Calculated properties

## TiSi2 (Fddd), free-standing 1.7 nm thick (001) film, with a the shortest axis and c the longest, 8 atomic layers, with 5.1 F atoms/nm² adsorbed in an ordered layer on the top face, 300 K, current along [1-10]
DFT (r2SCAN) results
remark: not checked against measurements
ballistic conductance per width: 9.09 G₀/nm
ballistic conductance per cross-sectional area: 0.413 ×10¹⁵ S/m²
ratio to the bulk's ballistic conductance per area: 0.664
ratio to the bulk's conductivity (at the same constant relaxation time): 0.465
ratio to the clean film's ballistic conductance (along the same crystal direction): 0.887

## Ag (Fm-3m, cubic), isolated 1.85 nm thick (100) slab, 9 monolayers, 300 K, transport along [011]
PBEsol on rescaled r2SCAN geometries results
remark: not checked against measurements
ballistic conductance per width: 20.8 G₀/nm
ballistic conductance per cross-sectional area: 0.885 ×10¹⁵ S/m²
ratio to the bulk's ballistic conductance per area: 0.957
ratio to the bulk's conductivity (at the same constant relaxation time): 0.896

## NiAl (Pm-3m, cubic), isolated 1.82 nm thick (110) slab, thickness: 9 atomic layers, top-side adsorbate: ordered N at 8.6 atoms/nm², temperature: 300 K, transport direction: [1-10]
PBEsol on rescaled r2SCAN geometries results
remark: not checked against measurements
ballistic conductance per width: 13.3 G₀/nm
ballistic conductance per cross-sectional area: 0.565 ×10¹⁵ S/m²
ratio to the bulk's ballistic conductance per area: 0.548
ratio to the bulk's conductivity (at the same constant relaxation time): 0.347
ratio to the clean film's ballistic conductance (along the same crystal direction): 0.624

## PtSi (Pnma, orthorhombic), isolated 1.12 nm thick (100) slab, 16-atomic-layer slab, both surfaces Si-terminated, unrelaxed spacing of 0.96 Å to the subsurface Pt layer, T = 300 K, transport along [010]
RPBE on rescaled r2SCAN geometries results
remark: not checked against measurements
ballistic conductance per width (Fermi level shifted by -0.2 eV): 6.54 G₀/nm
ballistic conductance per width (Fermi level shifted by -0.1 eV): 6.22 G₀/nm
ballistic conductance per width (Fermi level shifted by +0.1 eV): 5.75 G₀/nm
ballistic conductance per width (Fermi level shifted by +0.2 eV): 5.37 G₀/nm